carborundum (SiC) (P63mc), P on Si's site at the threading edge (a-type) dislocation, 4H polytype, Burgers vector 1/3⟨11-20⟩, line along [0001], glide plane (1-100), lowest core structure found, one defect per 10.1 Å of line | dielectric-dependent r²SCAN hybrid on r²SCAN geometries (remark: the same calculation in r2SCAN missed its lab check in Si; may not be converged with the cell's size; a better reconstructed core would probably bind less) | dislocation binding energy with the Fermi level at the middle of the band gap, positive if attractive, defect charge +1 in the bulk and 0 at the dislocation core 1.27 eV